{"formula": "Al2Zn5S8", "sg": "I-4m2", "case": "conduction electrons", "xc": "HSE06+SOC", "highest power factor over relaxation time (300 K) [×10¹⁰ W/(m K² s)]": 4.1, "highest power factor over relaxation time (600 K) [×10¹⁰ W/(m K² s)]": 15, "highest power factor over relaxation time (900 K) [×10¹⁰ W/(m K² s)]": 32}
{"formula": "Ca(N3)2·2H2O", "sg": "P21/c", "xc": "r2SCAN+rVV10", "rms displacement along one axis at 0 K (Ca) [Å]": 0.052, "rms displacement along one axis at 0 K (O) [Å]": 0.068, "rms displacement along one axis at 0 K (N) [Å]": 0.069, "rms displacement along one axis at 0 K (H) [Å]": 0.133}
{"formula": "MnNdO3", "sg": "Pnma", "case": "at 300 K", "xc": "r2SCAN+U", "lattice thermal conductivity within one 100 nm grain (a) [W/(m K)]": 3.6, "lattice thermal conductivity within one 100 nm grain (b) [W/(m K)]": 5.5, "lattice thermal conductivity within one 100 nm grain (c) [W/(m K)]": 4.1}
{"formula": "CdSnSbP", "sg": "I212121", "xc": "HSE06+SOC", "undoped carriers of each sign (300 K) [per cm³]": 3.6e+15, "undoped carriers of each sign (600 K) [per cm³]": 2.3e+17, "undoped carriers of each sign (900 K) [per cm³]": 1.4e+18}